[r²SCAN-D4//ωB97X-D3(BJ)] the gas-phase ligand exchange W(CH3)6 + Zn(C2H5)2 → W(C2H5)(CH3)5 + Zn(C2H5)(CH3) (remark: not checked against measurements): transition-state enthalpy at 298 K (relative to the separated reactants, singlet path, step 2 of 2) = 8.7 kJ/mol
[PW6B95-D3(BJ)//ωB97X-D3(BJ)] gas-phase ligand exchange PtH2(CH3)Cp + AlH3 → PtH3Cp + AlH2(CH3) (remark: not checked against measurements; one step's saddle wasn't found in DFT): transition-state enthalpy at 298 K (relative to the separated reactants, singlet path, step 1 of 2) = 21.5 kJ/mol
[ωB97M-V//ωB97X-D3(BJ)] the gas-phase ligand exchange HfCl4 + SiF4 → HfCl3F + SiClF3 (remark: not checked against measurements; part of the path wasn't followed, so the barrier may be higher): transition-state enthalpy at 298 K (relative to the separated reactants, singlet path) = 60.4 kJ/mol
[PW6B95-D3(BJ)//ωB97X-D3(BJ)] gas-phase oxidative addition Pt(acac)2 + CH4 → PtH(acac)2(CH3), acac: acetylacetonate (remark: the same calculation in ωB97M-V missed its lab check on activation energies; a run didn't converge): transition-state enthalpy at 298 K (relative to the separated reactants, singlet path, step 1 of 2) = 162.2 kJ/mol
[ωB97M-V//ωB97X-D3(BJ)] gas-phase ligand exchange Rh(EtCp)(CO)2 + Al(CH3)3 → Rh(CH3)(CO)2 + Al(EtCp)(CH3)2 (remark: not checked against measurements; one step's saddle wasn't found in DFT): transition-state enthalpy at 298 K (relative to the separated reactants, singlet path, step 1 of 2) = 83.7 kJ/mol
[ωB97M-V//ωB97X-D3(BJ)] gas-phase formation of InBrCl₂ and BBr₂Cl from InCl₃ and BBr₃ via ligand exchange (remark: not checked against measurements): transition-state enthalpy at 298 K (relative to the separated reactants, singlet path, step 2 of 2) = -38.3 kJ/mol
[PW6B95-D3(BJ)//ωB97X-D3(BJ)] gas-phase formation of IrHCl₂ and SiCl(CH₃)₃ from IrCl₃ and SiH(CH₃)₃ via ligand exchange (remark: not checked against measurements; strong spin-orbit coupling is left out): transition-state enthalpy at 298 K (relative to the separated reactants, triplet path, step 2 of 2) = -89.8 kJ/mol
[PBE0-D3(BJ)//ωB97X-D3(BJ)] the gas-phase ligand exchange Ru(C2H5)Cp(CO)2 + SiH2I2 → RuCpI(CO)2 + SiH2ICH2CH3 (remark: not checked against measurements; DFT didn't confirm the whole path; part of the path wasn't followed, so the barrier may be higher): transition-state enthalpy at 298 K (relative to the separated reactants, singlet path) = 137.6 kJ/mol
[r²SCAN-D4//ωB97X-D3(BJ)] gas-phase formation of ReClF₅ and AlCl₂F from ReF₆ and AlCl₃ via ligand exchange (remark: not checked against measurements; strong spin-orbit coupling is left out): transition-state enthalpy at 298 K (relative to the separated reactants, doublet path, step 1 of 2) = -9.5 kJ/mol
[PW6B95-D3(BJ)//ωB97X-D3(BJ)] gas-phase allyl/chloride exchange between (C5H5)Ni(C3H5) and BCl₃, forming (C5H5)NiCl and BCl₂CH₂CHCH₂ (remark: not checked against measurements; spin-contaminated): transition-state enthalpy at 298 K (relative to the separated reactants, singlet path, step 1 of 2) = 33.9 kJ/mol
[PW6B95-D3(BJ)//ωB97X-D3(BJ)] gas-phase silylation reaction Ti(N(CH₃)₂)4 + SiH₂Cl₂ → Ti(N(CH₃)₂)3(SiHCl₂) + HN(CH₃)₂ (remark: not checked against measurements; part of the path wasn't followed, so the barrier may be higher): transition-state enthalpy at 298 K (relative to the separated reactants, singlet path, step 1 of 2) = 55.7 kJ/mol
[PW6B95-D3(BJ)//ωB97X-D3(BJ)] gas-phase ligand exchange Ni(dmap)2 + Si2H6 → NiH(dmap) + CH3N(CH3)CH2CH(CH3)OSiH2SiH3, dmap: 1-dimethylamino-2-propoxide (remark: not checked against measurements): transition-state enthalpy at 298 K (relative to the separated reactants, triplet path, step 2 of 2) = -3.0 kJ/mol
[PW6B95-D3(BJ)//ωB97X-D3(BJ) (ωB97X-V for some structures)] reaction of W(NH₂)₃Cl₃ with NH₃ to form W(NH₂)₄Cl₂ and HCl in the gas phase (remark: the same calculation in ωB97M-V missed its lab check on activation energies): transition-state enthalpy at 298 K (relative to the separated reactants, singlet path, step 1 of 2) = 17.7 kJ/mol
[ωB97M-V//ωB97X-D3(BJ)] gas-phase formation of Ta(C₂H₅)(CH₃)₂Cl₂ and Zn(C₂H₅)(CH₃) from Ta(CH₃)₃Cl₂ and Zn(C₂H₅)₂ via ligand exchange (remark: not checked against measurements; DFT didn't confirm the whole path): transition-state enthalpy at 298 K (relative to the separated reactants, singlet path, step 2 of 2) = 11.0 kJ/mol
[PW6B95-D3(BJ)//ωB97X-D3(BJ)] vapor-phase exchange reaction of Si(CH₃)₃(N(CH₃)₂) with SiCl(CH₃)₃ producing SiCl(CH₃)₂(N(CH₃)₂) and Si(CH₃)₄ (remark: not checked against measurements): transition-state enthalpy at 298 K (relative to the separated reactants, singlet path, step 1 of 2) = 211.2 kJ/mol
[PW6B95-D3(BJ)//ωB97X-D3(BJ)] the gas-phase ligand exchange Cu(hfac)(vtms) + BH3 → CuH(vtms) + BH2OC(CF3)(CHC(CF3)(O)), hfac: hexafluoroacetylacetonate, vtms: vinyltrimethylsilane, SiC5H12 (remark: not checked against measurements): transition-state enthalpy at 298 K (relative to the separated reactants, singlet path, step 2 of 2) = -59.3 kJ/mol